When the (010) face of SnO2 (tin(IV) oxide) (space group Pbca, #61) (4.8 Å film) is calculated with HSE03, the E_vac − E_CBM is 5.56 eV. Experiment gives SnO2 (P42/mnm) an electron affinity of 4.8 eV.
When the (111) face of diamond cubic elemental silicon (18.8 Å film, hydrogen-capped) is calculated with DFT-PBEsol, the E_vac − E_CBM is 3.97 eV.
We ran DFT-HSE06 on a (001) thin film of ZrO2 (zirconium(IV) oxide) (about 8 Å thick, with S for the outermost O) and found that its E_vac − E_CBM is 4.80 eV.
We ran DFT-PBEsol on the (0001) surface of Lu2O3 (space group P-3m1) (5.6 Å film) and found that its E_vac − E_CBM is 3.00 eV. In experiments on Lu2O3 (Ia-3), the electron affinity is 2 eV.
We ran DFT-HSE06 on the (010) face of VNbO5 (space group Cm, #8) (7.4 Å film) and found that its E_vac − E_CBM is 4.62 eV.
When the (010) face of ordered Ga0.4Al0.6P (space group Cm, #8) (7.7 Å film) is calculated with DFT (LDA), the E_vac − E_CBM is 4.50 eV.
When the (0001) face of corundum-type diindium trioxide (space group R-3c, #167) (7.3 Å film) is calculated with DFT-PBEsol, the E_vac − E_CBM is 5.17 eV. Measurements on In2O3 (Ia-3) find an electron affinity of 4.5 eV.
When a two-dimensional (2D) nanosheet of ordered GaTe0.5Se0.5 (space group R3m, #160) (4 layers) is calculated with PBEsol+D3 (remark: doubtful), the E_vac − E_CBM is 3.85 eV.
We ran DFT-r2SCAN on a sheet of AlGaCl6 (space group C2) (2 layers) and found that its E_vac − E_CBM is 3.91 eV.
When the (001) face of MgO (magnesium monoxide) (space group Fm-3m, #225) (6.3 Å film) is calculated with DFT-PBEsol, the E_vac − E_CBM is 1.75 eV. Measurements on MgO (Fm-3m) find an electron affinity of 1 eV.
We ran DFT-PBEsol on a two-dimensional (2D) nanosheet of InS (indium(II) sulfide) and found that its E_vac − E_CBM is 4.49 eV.
When the (110) face of rocksalt lead monosulfide (10.6 Å film) is calculated with DFT-PBE, the E_vac − E_CBM is 4.26 eV. As measured, PbS (Fm-3m) has an electron affinity of 4.6 eV (300 K).
When a two-dimensional (2D) nanosheet of ordered WSe1.5S0.5 (space group Cm, #8) (1 layer) is calculated with DFT-r2SCAN, the E_vac − E_CBM is 3.70 eV.
When a two-dimensional (2D) nanosheet of 2H-stannic sulfide (space group P-3m1, #164) (1 layer) is calculated with PBE0@PBE, the E_vac − E_CBM is 4.76 eV. When SnS2 (P-3m1) is measured, the electron affinity is 4.2 eV.
We ran RPBE on the (100) face of ZnSnO3 (zinc tin trioxide) (space group C2/m, #12) (12.6 Å film) and found that its E_vac − E_CBM is 5.30 eV.
When a two-dimensional (2D) nanosheet of ordered HfS1.5Se0.5 (space group Cm, #8) (1 layer) is calculated with r²SCAN+D3(BJ)+SOC, the E_vac − E_CBM is 5.06 eV.
When a two-dimensional (2D) nanosheet of MoW2S5Se (space group Cm, #8) (1 layer) is calculated with HSE06@PBE (remark: doubtful), the E_vac − E_CBM is 3.68 eV.
When the (010) face of In4P2AsSb (space group Cm, #8) (4.4 Å film) is calculated with DFT-PBE, the E_vac − E_CBM is 3.60 eV.
When the (11-20) face of Cd2BaSb2 (space group P-3m1, #164) (4.9 Å film) is calculated with DFT-PBE, the E_vac − E_CBM is 3.02 eV.
We ran PBE+D3(BJ) on a sheet of HfZrS4 (space group C2/m) (2 layers) and found that its E_vac − E_CBM is 5.30 eV.
When the (001) face of SnSe2 (stannic selenide) (space group Fd-3m, #227) (11.1 Å film) is calculated with revPBE, the E_vac − E_CBM is 5.26 eV. As measured, SnSe2 (P-3m1) has an electron affinity of 5.18 eV (n-type).
We ran r²SCAN+D3(BJ)-ATM on the (010) surface of TaNbO5 (space group P21/m) (5.7 Å film) and found that its E_vac − E_CBM is 3.56 eV.
We ran DFT-r2SCAN on the (11-20) surface of wurtzite AlP (space group P63mc) (5.8 Å film) and found that its E_vac − E_CBM is 4.34 eV.
We ran DFT-HSE06 on the (100) face of PNbS4 (space group I-4, #82) (11.3 Å film) (remark: doubtful: the cells may differ in a second way, such as a distortion that only some of them made, so their differences needn't come from the stated change) and found that its E_vac − E_CBM is 5.15 eV.
When the (110) surface of LiZnN (space group F-43m) (10.3 Å film) is calculated with HSE06@PBE, the E_vac − E_CBM is 2.94 eV.
When the (11-20) face of ZnCdMgO3 (space group P3m1, #156) (7.9 Å film) is calculated with DFT-PBE, the E_vac − E_CBM is 4.24 eV.
We ran DFT-PBEsol on the (001) face of AlGaInN3 (space group P21, #4) (9.8 Å film) and found that its E_vac − E_CBM is 4.53 eV.
When the (0001) surface of β-Si3N4 (space group P63/m) (5.8 Å film) is calculated with DFT-HSE06, the E_vac − E_CBM is 3.43 eV. Measurements on Si3N4 (amorphous) find an electron affinity of 2.1 eV.
When the (110) face of chalcopyrite zinc germanium diphosphide (space group I-42d, #122) (3.9 Å film) is calculated with PBE+D3(BJ), the E_vac − E_CBM is 4.38 eV. When ZnGeP2 (I-42d) is measured, the electron affinity is 3.5 eV.
We ran DFT-PBEsol on a two-dimensional (2D) nanosheet of Ge2PBr and found that its E_vac − E_CBM is 4.25 eV.
We ran DFT-PBE on a two-dimensional (2D) nanosheet of ReMnS4 (space group P-1, #2) (2 layers) (remark: doubtful) and found that its E_vac − E_CBM is 4.80 eV.
We ran DFT-PBE on a two-dimensional (2D) nanosheet of H2CdO2 and found that its E_vac − E_CBM is 2.00 eV.